First-principles data

Formula, Space group, System, Method, Lattice parameter a [Å], Length of lattice vector c [Å], avg. dopant–NN distance (12 neighbors) [Å], Volume change per atom [%]
Ta2Ru3Co3, P-4m2, "Fe substituting for Co (next to 4 Co, 4 Ru and 4 Ta), 1 in 12", r²SCAN, 3.773, 7.602, 2.678, 2.716